| compound | symmetry | case | functional | electron band mass [m₀] |
|---|---|---|---|---|
| orthorhombic GeS | Pnma | - | rSCAN | 0.26 |
| wurtzite aluminum nitride | - | under 6 GPa pressure | PBE+D3(BJ) | 0.32 |